Calculated properties

crystal & case & functional & remark & Zn 2p3/2 CLS relative to the substrate component [eV] & ΔBE_initial(Zn 2p3/2) vs. substrate peak [eV] & Zn 2p3/2 final-state shift vs. the substrate line [eV] \\
\hline
hydroxylated wurtzite ZnO(10-10) (OH_t 3.0 nm⁻², OH_br 3.0 nm⁻², H$_2$O 3.0 nm⁻²) & surface Zn atom (bonded to 3 O, and to Cl of the adsorbate; 1.6 Å below the adsorbate-free surface's top heavy atom) beside reacted MoO2Cl2 (split into ClHMoO3 (with OH from the slab, with no bond to the surface) and Cl (on Zn)), coverage = 0.75/nm2 & r2SCAN ΔSCF on r2SCAN+rVV10 geometries & its lab check passed, but had no case like this; other products may be lower & 0.58 & 0.44 & 0.14 \\